Computed values

When a pair of neutral I and Re atoms in vacuum (iodine projectile, rhenium target at rest, energies in the laboratory system, classical scattering by the repulsive branch of the lowest state identified) is calculated with scalar-relativistic r²SCAN (remark: not checked against measurements), the cross-section for nuclear stopping at an energy of 168 eV is 473 eV Å², the cross-section for nuclear stopping at an energy of 504 eV is 920 eV Å², the cross-section for nuclear stopping at an energy of 1682 eV is 1750 eV Å² and the cross-section for nuclear stopping at an energy of 5045 eV is 2950 eV Å². When Zr-alloyed BaTiO3 perovskite with 4 Zr on the Ti sublattice per 8 formula units (a single unstressed quasirandom cell of Cc symmetry, pseudocubic lattice parameters a ≤ b ≤ c) is calculated with LDA (remark: not checked against measurements; includes local shifts around the defects), the mean Ti polar displacement ⟨ua⟩ is 0.069 Å, the average b-axis polar displacement of titanium atoms is 0.087 Å and the average c-axis polar displacement of titanium atoms is 0.087 Å. We ran r²SCAN with semicore states on an In atom (bonded to 5 O at 2.04 to 2.20 Å) in low-density amorphous InGaZnO4 (4.75 g/cm³) (defect-free, melt-quenched sample 6) (remark: such values missed their lab check, which had only other elements; a learned potential made the glass) and found that its QCC C_Q for In-115 is -173 MHz. We ran r²SCAN-D4//PBE0-D3(BJ) on the gas-phase reaction GaMe2(iPr) → GaMe2 + iPr (remark: not checked against measurements) and found that its DH_298 (bond dissociation enthalpy) is 247.9 kJ/mol. We ran ωB97X-D3(BJ) on gaseous HOF (name: hypofluorous acid) and found that its harmonic vibrational frequency of mode 1 of 3 (ascending order) is 1045 cm-1, its harmonic vibrational frequency of mode 2 of 3 (ascending order) is 1435 cm-1 and its harmonic vibrational frequency of mode 3 of 3 (ascending order) is 3773 cm-1. When a wurtzite Al0.67Sc0.33N(0001) capacitor with short-circuited Al(111) electrodes (8 cation planes thick, ordered alloy with zigzag chains of the rarer cation, fcc Al strained to fit the film, abrupt single-domain model, with 1/3 F added for each outermost cation at its top interface, polarized away from the top interface) is calculated with r²SCAN+rVV10 (remark: not checked against measurements; an electrode reconstructed), the normal component of the electric field within the film (negative if directed against the polarisation) is -4.0 MV/cm. When the gas-phase reaction Al(C2H5)2(EtCp) → Al(C2H5)2 + EtCp is calculated with a collision-limit estimate on r²SCAN-D4//PBE0-D3(BJ) with Lindemann falloff (remark: not checked against measurements), the log10 of an upper bound on the rate constant in s⁻¹ at 300 °C, in 100 Pa of N2 is -7.6. When polar Pca2₁ Hf0.5Zr0.5O2 containing Y on 12.5% of cation sites together with compensating O-site vacancies on 3.12% of O sites (single-domain (111) epitaxial film at -2% in-plane biaxial strain, single Hf14Zr14Y4O62 SQS, 1 ∥ long axis, 3 ∥ polarization defined relative to the fluorite phase) is calculated with PBEsol (remark: not checked against measurements), the e33 piezoelectric coefficient is -1.00 C m⁻², the e31 piezoelectric coefficient is -0.13 C m⁻², the e32 piezoelectric coefficient is -1.05 C m⁻², the e15 piezoelectric coefficient is 0.16 C m⁻² and the e24 piezoelectric coefficient is 0.76 C m⁻².